According to PBEsol+D3, AsGa [Fm-3m] (constrained to the InAs lattice) has a DOS near E_F (about ±0.2 eV) of 0.656 states/eV per atom and an average Fermi velocity of 8.733 10⁵ m/s.
In the lab, unstrained Fe0.5Ni0.5 (alloy, Fm-3m) shows an ordered moment of 2.54 μB (single crystal, for Fe, 300 K, disordered, neutron scattering). According to r²SCAN, NiFe [P-6m2] (-2.4% uniaxial strain along [1-100]) has a DOS near E_F (about ±0.2 eV) of 0.688 states/eV per atom, an average Fermi velocity of 3.933 10⁵ m/s, a spin polarization near the Fermi level of -62.60 % and a largest local spin magnetic moment μ_spin of 2.715 μ_B.
At the GGA-PBEsol level, CoPdSi4 [P4/mmm] (under biaxial strain of +0.75% in the (001) plane) shows a DOS near E_F (about ±0.2 eV) of 0.213 states/eV per atom, a strain energy E_s of 0.714 meV/atom and a mean in-plane stress (negative in compression) of 0.906 GPa.
According to GGA-PBE, CoCu [P4/nmm] has a DOS near E_F (about ±0.2 eV) of 0.840 states/eV per atom, an average Fermi velocity of 3.494 10⁵ m/s, a spin polarization near the Fermi level of -63.73 %, an arithmetic mean of the Voigt and Reuss shear moduli of 69.13 GPa, a Hill-averaged Young's modulus of 181.5 GPa and an elastic stiffness coefficient c11 of 271.5 GPa.
According to vdW-DF-cx, CCrTaW [P-3m1] has a DOS near E_F (about ±0.2 eV) of 0.798 states/eV per atom.
At the GGA-PBEsol level, AlGeLa3 [Pm-3m] shows a DOS near E_F (about ±0.2 eV) of 1.057 states/eV per atom, an arithmetic mean of the Voigt and Reuss shear moduli of 22.63 GPa, a Hill-averaged Young's modulus of 57.78 GPa, an elastic stiffness coefficient c11 of 107.8 GPa, an elastic stiffness coefficient c12 of 10.75 GPa and an elastic stiffness coefficient c44 of 12.81 GPa.
At the GGA-PBE level, an atomically thin sheet of ReTe2 shows a DOS near E_F (about ±0.2 eV) of 0.717 states/eV per atom.
At the GGA-PBEsol level, Fe3TeO6 [R3] shows a DOS near E_F (about ±0.2 eV) of 0.700 states/eV per atom, a spin polarization near the Fermi level of -46.28 % and a largest local spin magnetic moment μ_spin of 3.387 μ_B.
At the LAK level, Co6FePt [P4/mmm] shows a DOS near E_F (about ±0.2 eV) of 0.714 states/eV per atom, a spin polarization near the Fermi level of -67.34 % and a largest local spin magnetic moment μ_spin of 2.893 μ_B.
At the GGA-PBEsol level, HfVMo2N4 [Pmm2] shows a DOS near E_F (about ±0.2 eV) of 0.318 states/eV per atom.
According to GGA-PBEsol, Cu4GeIn [P-6m2] has a DOS near E_F (about ±0.2 eV) of 0.311 states/eV per atom.
At the GGA-PBEsol level, Zr2NbV2Re [C2/m] (+3% biaxial strain in the (010) plane, other dimensions held) shows a DOS near E_F (about ±0.2 eV) of 1.247 states/eV per atom, a strain energy E_s of 36.33 meV/atom and a mean in-plane stress (negative in compression) of 10.79 GPa.
According to LDA, AsNb4P3 [Cm] (under biaxial strain of +1% in the (001) plane) (remark: doubtful) has a DOS near E_F (about ±0.2 eV) of 0.164 states/eV per atom.
At the PW91 level, Nb3Sn [Pm-3m] (under biaxial strain of -1% in the (111) plane) shows a DOS near E_F (about ±0.2 eV) of 1.023 states/eV per atom, a strain energy E_s of 3.266 meV/atom and a mean in-plane stress (negative in compression) of -3.105 GPa.
According to GGA-PBEsol, Al2CoCu [P4/mmm] has a DOS near E_F (about ±0.2 eV) of 0.489 states/eV per atom, an average Fermi velocity of 4.447 10⁵ m/s, an arithmetic mean of the Voigt and Reuss shear moduli of 78.26 GPa, a Hill-averaged Young's modulus of 201.7 GPa, an elastic stiffness coefficient c11 of 233.4 GPa and an elastic stiffness coefficient c12 of 120.9 GPa.
According to GGA-PBE, rock salt NTi (uniaxial [111] strain of +0.8%) has a DOS near E_F (about ±0.2 eV) of 0.429 states/eV per atom, an average Fermi velocity of 6.944 10⁵ m/s, a strain energy E_s of 0.742 meV/atom and a uniaxial stress (+ tensile, − compressive) of 3.367 GPa.